{"formula": "tetragonal TaV₂Ga intermetallic", "sg": "P4/mmm", "xc": "r2SCAN with spin–orbit coupling", "MCA constant [MJ/m³]": -1.51, "magnetocrystalline anisotropy (MCA) [meV per magnetic atom]": -0.29}